DFT results

HfCoInAl4 in P4/mmm was studied in r²SCAN, where its volume equals 16.7 Å³ per atom.
NiHoBC in P4/nmm was studied in GGA-PBE, where its density equals 8.52 g/cm³, its energy above competing phases equals -49 meV/atom and its states at Fermi level equals 0.19 per eV per atom.
Within HSEsol, RbLaHf2O6 (rubidium lanthanum hafnium oxide) in R3 is found to have a volume of 13.7 Å³ per atom.
Within r2SCAN+U+rVV10, Ba2CrO5C in P-421m is found to have a theoretical band gap of 2.09 eV.